Simulation summary

Calculations on monoclinic In₂Si₂O₇ (space group No. 12) with mBJ yield a computed E_g of 5.07 eV. With PBE+U, we obtain for monoclinic MnAs₂PO₉ (space group No. 15) a lattice parameter a of 14.01 Å, a lattice parameter b of 6.638 Å, a lattice constant c of 10.09 Å and a conventional-cell β of 129.4 °. Calculations on rhombohedral Bi₂STe₂ (space group No. 160) (under 1.5 GPa) with PBE+D3(BJ) yield a lattice parameter a of 4.228 Å, a lattice constant c of 28.51 Å, a crystallographic density D_x of 7.962 g/cm3, a mean nearest-neighbour distance of 2.952 Å, a shortest Te–neighbor distance in the first coordination shell of 3.014 Å and a d_max from Te to its first coordination shell of 3.256 Å. As measured, Bi2STe2 (tetradymite, R-3m) at ambient pressure has a density of 7.332 g/cm³ (natural mineral). With DFT (PBE), we obtain for an atomically thin sheet of GaInS₂ (remark: without LO-TO splitting) a maximum zone-center phonon frequency (no LO-TO splitting) of 320 cm⁻¹.